When AlI3* → AlI2* + I* on Cl-precovered Al/Ni-terminated NiAl(110) (7.5 Cl/nm²) (cell cross-section 0.94 nm^2) is calculated with harmonic transition-state theory on rev-vdW-DF2 (remark: this method missed its lab check on clean surfaces' barriers; the saddle has no imaginary mode on a rigid slab; any barrier to entering the layer is left out; may be too fast, as any rise to the separated fragments isn't counted), the log10 of the probability of reaction per impinging gas molecule at 300 °C, provided the layer does not block it is 0.0.

When polar orthorhombic (Pca21) Hf0.25Zr0.75O2 with Sr on 3.12% of the cation sites and compensating vacancies on 1.56% of the O sites (stress-free, one quasi-random Zr24Hf7SrO63 cell, uniform polarization reversal with the polar and spacer layers swapping roles) is calculated with LDA (remark: the same calculation in r2SCAN+rVV10 missed its lab check; real films switch at far lower fields), the forward intrinsic coercive field (maximum-slope estimate from the switching path) is 9.5 MV/cm and the ideal coercive field from the steepest point of the switching energy profile, backward is 8.6 MV/cm.

We ran LAK on r2SCAN geometries on an O vacancy holding one H (charge 0; as H on metal; the missing O was bonded to 3 In and 1 Ga; nearest metals Ga at 1.7 Å, In at 2.2 Å, In at 2.7 Å, In at 2.8 Å and Ga at 3.5 Å) in amorphous In-Ga oxide (In:Ga = 1:1) (remark: not checked against measurements; a learned potential made the glass; this form is never the stable one in HSE06) and found that its second-moment width √M_2 of the full In, Ga and H ESR hyperfine envelope is 114.1 mT, its second-moment width √M_2 of the full In, Ga and H ESR hyperfine envelope omitting the nucleus with the largest share of M_2 is 65.2 mT and its participation ratio P of the spin distribution (~180-atom cell, whole cell = 1) is 0.034.

We ran r2SCAN+rVV10 on monoclinic ZrO2, space group P21/c, with Sn substituted on 6.25% of the cation sublattice (in-plane cell vectors of the polar phase's (001) plane scaled by +2% biaxial strain, own orientation of lowest energy, one special quasi-random Zr30Sn2O64 cell) and found that its effective coordination of Sn atoms is 6.2, its average bond length of Sn is 2.096 Å, its effective coordination of Zr atoms is 6.6, its average bond length of Zr is 2.139 Å, its effective coordination of O atoms is 3.4 and its average bond length of O is 2.139 Å.

We ran r2SCAN+rVV10 on the reaction Mg-O + H2 → Mg-H + H-O of one molecule with one Mg-O bond in a-MgSiO3 (at the bond with the most stable TS found) (remark: barely checked against measurements; a learned potential made the glass; probably about 0.2 eV too low, to judge by coupled cluster on molecules; the search is unsure in glasses with a metal; a higher saddle may lie on the way) and found that its energy barrier relative to the most stable pre-reaction complex at the bond is 0.84 eV.

We ran r2SCAN+rVV10 on La,P co-doped antipolar orthorhombic Pbca Hf0.5Zr0.5O2 with 9.38% La and 9.38% P on the cation sites (cell and ions relaxed to zero stress, single Hf13Zr13La3P3O64 SQS cell) and found that its effective coordination of La atoms is 6.8, its average bond length of La is 2.408 Å, its effective coordination of Hf atoms is 6.2, its average bond length of Hf is 2.118 Å, its effective coordination of Zr atoms is 6.2 and its average bond length of Zr is 2.129 Å.

We ran r2SCAN+rVV10 on the reaction Mg-O-H* + ZrCl4 → Mg-O-ZrCl3* + HCl (next cycle's ligand exchange; following O-H* + MgCp2 → O-Mg(C5H5)* + CpH and then O-Mg(C5H5)* + H2O → O-Mg(OH)* + CpH; the grafted Mg is bonded to two O and one OH of the surface) on OH-terminated α-cristobalite SiO2(101) with 4.9 OH nm⁻² as single silanols (slab area 1.63 nm² per cell) (remark: this method missed its lab check on barriers; no saddle was found; other bonds change too; the reference surface relaxed to a lower form; the starting fragment isn't quite the equation's; the surface rearranged as it relaxed) and found that its reaction barrier with respect to the adsorbed initial state is 1.99 eV.

When the fcc Ir Σ3(112)[1-10] symmetric tilt GB with C solute (GB solute coverage = 1.38 atoms nm⁻²) is calculated with r2SCAN (remark: this method missed its lab check), the E_seg at the most stable site (reference: most stable site in bulk Ir, negative = bound) is -1.06 eV.